| Formula | System | Functional | Remark | Result |
|---|---|---|---|---|
| Ru_Al at the Σ5(310)[001] STGB in NiAl (CsCl structure) | 1.29 solute atoms/nm² | PBEsol + Landauer transport | the same calculation in r2SCAN missed its lab check on pure metals' clean boundaries; may not be converged | segregation-induced change in GB specific resistance 0.176 fΩ m²; resistance-area product 0.732 fΩ m²; mean electron reflectivity 42.4 %; Landauer–Büttiker conductance per unit area 0.5790 ×10¹⁵ S/m² |
| N at the Σ9 (221)[1$\bar{1}$0] symmetric tilt boundary in face-centred cubic Cu | solute in interstitial positions, 2.61 per nm² of boundary area | PBEsol + Landauer transport | the same calculation in r2SCAN missed its lab check on pure metals' clean boundaries | segregation-induced change in GB specific resistance 0.36 fΩ m²; resistance-area product 0.605 fΩ m²; mean electron reflectivity 40.9 %; Landauer–Büttiker conductance per unit area 0.6755 ×10¹⁵ S/m² |
| interstitial O at the asymmetric 48.9° grain boundary (1 -4 0)/(-10 -2 7) (Σ51) in bcc Mo | site ranked 115 of 121 from the most stable by a learned potential, 0.81 solute atoms per nm² | LAK + Landauer transport | the same calculation in r2SCAN missed its lab check on pure metals' clean boundaries | segregation-induced change in GB specific resistance 0.043 fΩ m²; resistance-area product 1.11 fΩ m²; electron reflection coefficient R (mean), (1 $\bar{4}$ 0) side incidence 57.4 %; electron reflection coefficient R (mean), ($\bar{1}$0 $\bar{2}$ 7) side incidence 55.4 %; Landauer–Büttiker conductance per unit area 0.5090 ×10¹⁵ S/m² |
| O at the asymmetric 31° grain boundary (-5 -3 4)/(-3 2 1) in θ-CuAl2 | lowest-energy solute arrangement identified, 3.63 per nm² | LAK + Landauer transport | the same calculation in r2SCAN missed its lab check on pure metals' clean boundaries; the solute changed the boundary's structure | segregation-induced change in GB specific resistance 0.413 fΩ m²; resistance-area product 1.45 fΩ m²; electron reflection coefficient R (mean), ($\bar{5}$ $\bar{3}$ 4) side incidence 58.0 %; electron reflection coefficient R (mean), ($\bar{3}$ 2 1) side incidence 56.7 %; Landauer–Büttiker conductance per unit area 0.3963 ×10¹⁵ S/m² |